harmonic transition-state theory on rev-vdW-DF2 run on reaction MoO(acac)2(OH)* + H* → MoO(acac)2* + H2O* on Mo(321), acac: acetylacetonate (remark: this method missed its lab check on barriers; a lower path, on which other bonds change too, may exist; only an estimate, as no saddle converged) finished: log10 of the forward rate constant in site⁻¹ s⁻¹ at 200 °C and unit coverages = -16.6, log10 of the forward rate constant in site⁻¹ s⁻¹ at 300 °C and unit coverages = -11.2, log10 of the forward rate constant in site⁻¹ s⁻¹ at 400 °C and unit coverages = -7.4, log10 of the reverse rate coefficient in s⁻¹ per surface site at 300 °C, for unit coverages of the reacting species = -3.0
DFT-LDA run on rutile-phase TiO2, film with 0% biaxial strain in the (110) plane, P42/mnm symmetry, ideal rutile frame with a ≤ b, single-domain state at constant strain and 0 K (remark: the same calculation in r2SCAN+rVV10 missed its lab check; undoped rutile TiO2 comes out much too soft) finished: out-of-plane dielectric constant between fields of ±1 MV/cm = 163, electric-field-induced polarisation normal to the film plane at 1 MV/cm = 14.35 μC cm⁻², volumetric energy storage density (ESD) at 1 MV/cm applied across the film thickness = 6.54 J/cm³